Simulation summary

Calculations on the reaction H* + H* → H2(g) (recombinative desorption) at the two atoms of one dimer (Si-H and Si-H) on H-covered Si(001)-2×1, strained by +1.5% in its plane (2.44 nm² cell) with transition-state theory on rev-vdW-DF2//r2SCAN+rVV10 (remark: r2SCAN+rVV10 missed its lab check on barriers) yield a log10 of the rate coefficient for crossing the barrier, in s⁻¹, at 400 °C of -4.9, a log10 of the rate coefficient for crossing the barrier, in s⁻¹, at 600 °C of -0.7, a log10 of the rate coefficient for crossing the barrier, in s⁻¹, at 800 °C of 2.0 and a log10 of the rate coefficient for crossing the barrier, in s⁻¹, at 1000 °C of 3.8.
With transition-state theory on HSE06-D3(BJ)//r2SCAN+rVV10, we obtain for the reaction H* + H* → H2(g) (recombinative desorption) at neighbouring atoms of two dimers in one row (Ge-H and Ge-H) on otherwise adsorbate-free Si0.5Ge0.5(001) 2×1 surface, epitaxially strained to Si (−2.0%) (2.36 nm² surface cell) (remark: r2SCAN+rVV10 missed its lab check on barriers; a state with two lone dangling bonds may have a lower, spin-polarized form; one random arrangement of the alloy) a log10 of the rate coefficient for crossing the barrier, in s⁻¹, at 400 °C of 2.8, a log10 of the rate coefficient for crossing the barrier, in s⁻¹, at 600 °C of 5.2, a log10 of the rate coefficient for crossing the barrier, in s⁻¹, at 800 °C of 6.7 and a log10 of the rate coefficient for crossing the barrier, in s⁻¹, at 1000 °C of 7.7.
With transition-state theory on r2SCAN+rVV10, we obtain for the reaction N-H* + Zr(NMe2)4 → N-Zr(NMe2)3* + HNMe2 (first ligand exchange) on β-Si3N4(0001) terminated with 6.0 NH2 and 6.0 NH groups per nm² (1.50 nm² surface cell) (remark: this method missed its lab check on barriers) a common logarithm of the rate constant in s⁻¹ for the adsorbed reactant to cross the barrier at 100 °C of 4.7, a common logarithm of the rate constant in s⁻¹ for the adsorbed reactant to cross the barrier at 200 °C of 6.4, a common logarithm of the rate constant in s⁻¹ for the adsorbed reactant to cross the barrier at 300 °C of 7.5 and a common logarithm of the rate constant in s⁻¹ for the adsorbed reactant to cross the barrier at 400 °C of 8.2.
With transition-state theory on HSE06-D3(BJ)//r2SCAN+rVV10, we obtain for the reaction O-GaMe2* → O-Ga(CH2)* + CH4 (hydrogen transfer between ligands; following O-H* + GaMe3 → O-GaMe2* + CH4; the grafted Ga is bonded to one O and one OH of the surface) on α-cristobalite SiO2(101) surface with a single-silanol density of 4.9 nm⁻² (1.63 nm² surface cell) (remark: not checked against measurements; a lower path may exist) a log10 of the rate coefficient for crossing the barrier, in s⁻¹, at 100 °C of -35.4, a log10 of the rate coefficient for crossing the barrier, in s⁻¹, at 200 °C of -25.1, a log10 of the rate coefficient for crossing the barrier, in s⁻¹, at 300 °C of -18.4 and a log10 of the rate coefficient for crossing the barrier, in s⁻¹, at 400 °C of -13.6.
Calculations on the reaction O-H* + Zr(NEtMe)4 → O-Zr(NEtMe)3* + HNEtMe (first ligand exchange) on hydroxylated α-Al2O3(0001), with 15.3 bridging OH per nm² (1.37 nm² cell) with transition-state theory on r2SCAN+rVV10 (remark: this method missed its lab check on barriers) yield a common logarithm of the rate constant in s⁻¹ for the adsorbed reactant to cross the barrier at 100 °C of 7.2, a common logarithm of the rate constant in s⁻¹ for the adsorbed reactant to cross the barrier at 200 °C of 8.3, a common logarithm of the rate constant in s⁻¹ for the adsorbed reactant to cross the barrier at 300 °C of 9.0 and a common logarithm of the rate constant in s⁻¹ for the adsorbed reactant to cross the barrier at 400 °C of 9.6.
With transition-state theory on ωB97M-V//r2SCAN+rVV10, we obtain for the reaction OH* + H* → H2O(g) (recombinative desorption) at two neighbouring top atoms (Ga-OH and Ga-H) on (0001) surface of GaN, hydrogen-terminated away from the reaction site (H on 3 of every 4 surface atoms, 1.05 nm² slab cell) (remark: r2SCAN+rVV10 missed its lab check on barriers; the products lie above the transition state) a log10 of the rate coefficient for crossing the barrier, in s⁻¹, at 700 °C of 3.3, a log10 of the rate coefficient for crossing the barrier, in s⁻¹, at 900 °C of 4.9 and a log10 of the rate coefficient for crossing the barrier, in s⁻¹, at 1100 °C of 6.1.
With transition-state theory on ωB97M-V//r2SCAN+rVV10, we obtain for the reaction H* + H* → H2(g) (recombinative desorption) at a threefold atom at the trench's edge and the dimer atom that it bears (Ga-H and As-H) on otherwise clean GaAs(001)-β2(2×4) surface (2.55 nm² surface cell) (remark: r2SCAN+rVV10 missed its lab check on barriers; a higher saddle may lie on the way) a log10 of the rate coefficient for crossing the barrier, in s⁻¹, at 400 °C of -0.5, a log10 of the rate coefficient for crossing the barrier, in s⁻¹, at 550 °C of 2.0 and a log10 of the rate coefficient for crossing the barrier, in s⁻¹, at 700 °C of 3.8.